DFT results

[DFT (PBEsol)] InSbSe3, sheet: lowest ω_opt(Γ) (< 0 if imaginary) = 32.84 cm^-1
[r2SCAN meta-GGA] CsVOF3 (Pbam): largest local spin magnetic moment μ_spin = 1.080 μ_B
[PBE+D3(BJ)] Ta2Mo2O11 (R-3m), at a pressure of 8 GPa (remark: without LO-TO splitting): ω_max(Γ) = 1066 cm^-1
[DFT-LDA] GeSiC2 (P-4m2): calculated E_gap = 1.54 eV
[DFT (PBE)] Zn3InAlO6 (R3m), biaxial ε∥ = -2%, (0001) plane: calculated Eg^dir = 1.246 eV
[LAK] alpha-ThSi2-type calcium disilicide, lattice parameters set to EuSi2 values: electronic density of states near the Fermi level (within about 0.2 eV) = 0.238 states/eV per atom
[DFT-LDA] elpasolite Cs2KInF6, applied [110]–[001] shear of +4.5% (remark: doubtful): hole effective mass (harmonic mean over directions) = 1.960 m0
[DFT (PBE)] PbSnSeTe (P4/mmm), -3% biaxial strain in the (001) plane: cell parameter a = 4.347 Å, unit cell dimension c = 6.328 Å, volumetric mass density = 7.393 g/cm^3, average nearest-neighbour interatomic distance = 3.074 Å, shortest Te nearest-neighbour distance = 3.074 Å, maximum first-shell Te–neighbour separation r_max = 3.164 Å
[PBE+D3(BJ)] antimony triselenide (Pnma): maximum first-shell Sb–neighbour separation r_max = 3.110 Å
[PET-OMAD-S (machine-learned potential)] wurtzite indium(III) antimonide, biaxial ε∥ = +1%, (0001) plane: strain energy = 1.844 meV/atom, average in-plane stress (σxx + σyy)/2 (tensile > 0) = 0.845 GPa
[DFT (PBE)] L11 PtCu (R-3m), +2% biaxial strain in the (0001) plane, other dimensions held: average nearest-neighbour interatomic distance = 2.700 Å, shortest Pt nearest-neighbour distance = 2.700 Å, maximum first-shell Pt–neighbour separation r_max = 2.791 Å
[DFT (PBEsol)] Ta2VC3 (Immm): enthalpy of formation = -0.60 eV per atom
[DFT (PBEsol)] SrCaVO4 (I4mm), -1.6% uniaxial strain along [001]: atomic volume = 12.2 Å^3/atom
[PET-OMat-S (machine-learned potential)] FeMn2CGa (P4/mmm): C44 = 67.09 GPa
[DFT (PBEsol)] Hg2SSe (P-4m2), lattice parameters set to Cd2SSe values (remark: without LO-TO splitting): ω_max(Γ) = 238 cm^-1
[DFT (PBEsol)] InAlO3 (C2/m) (remark: doubtful): hole effective mass (harmonic mean over directions) = 0.867 m0
[DFT (PBE)] Cu2TaNbO6 (R3), lattice parameters set to Na2TaNbO6 values (remark: doubtful): hole effective mass (harmonic mean over directions) = 3.637 m0
[DFT (PBE)] TiGeO4 (Cmmm), +1.6% biaxial strain in the (001) plane, other dimensions held: strain energy = 5.892 meV/atom, average in-plane stress (σxx + σyy)/2 (tensile > 0) = 5.958 GPa
[PET-OMAD-S (machine-learned potential)] niobium subcarbide (P-3m1): bulk modulus B = 187 GPa
[MACE-MPA-0 (machine-learned potential)] PbSiCSn (P3m1): atomic volume = 21.4 Å^3/atom
[r2SCAN meta-GGA] LuAuAl (F-43m) (remark: without LO-TO splitting): ω_max(Γ) = 204 cm^-1
[r2SCAN meta-GGA] CuScSiO4 (I2_12_12_1), at a pressure of 3 GPa: atomic volume = 11.2 Å^3/atom
[PET-OMat-S (machine-learned potential)] Au3Mg (Pm-3m): bulk modulus B = 111 GPa
[PET-OMat-S (machine-learned potential)] Fe4Co3Pd (P4/mmm): lowest ω_opt(Γ) (< 0 if imaginary) = 122.6 cm^-1
[DFT (PBE)] GdPd2P2 (I4/mmm): lowest ω_opt(Γ) (< 0 if imaginary) = 61.64 cm^-1
[r2SCAN meta-GGA] Hg2STe (P3m1), biaxial ε∥ = +2%, (0001) plane: cell parameter a = 4.517 Å, unit cell dimension c = 14.24 Å, volumetric mass density = 7.404 g/cm^3, average nearest-neighbour interatomic distance = 2.678 Å, shortest Te nearest-neighbour distance = 2.811 Å, maximum first-shell Te–neighbour separation r_max = 2.850 Å
[DFT-LDA] Mg2AsI (R3m), biaxial ε∥ = -1.5%, (0001) plane: strain energy = 3.830 meV/atom, average in-plane stress (σxx + σyy)/2 (tensile > 0) = -1.385 GPa
[DFT (PBEsol)] LiTaRu2 (Fm-3m): atomic volume = 13.8 Å^3/atom
[r2SCAN+rVV10] MoSiC2 (R3m) (remark: doubtful: it includes the strain energy of another functional's geometry): enthalpy of formation = 0.22 eV per atom
[DFT (PBEsol)] Ta2NbN3 (P-6), +0.5% biaxial strain in the (10-10) plane: atomic volume = 11.3 Å^3/atom
[HSE06 hybrid DFT] trigonal magnesium arsenide: calculated E_gap = 1.53 eV [experiment: Mg3As2 (cubic, Ia-3): band gap = 2.6 eV]
[r2SCAN meta-GGA] CsLi2Sb (Fm-3m) (remark: doubtful; without LO-TO splitting): ω_max(Γ) = 188 cm^-1